Simulation summary

When Sc4GeS3 [I4/mmm] is calculated with r²SCAN, the mean imaginary relative permittivity ε″ due to interband transitions in the 800–2500 nm range is 5.9, the mean absorption cross section per unit volume of a small sphere in water at wavelengths from 700 to 1350 nm is 15.5 μm² per μm³ and the mean absorption cross section per unit volume of a small sphere in water at wavelengths from 400 to 700 nm is 18.8 μm² per μm³.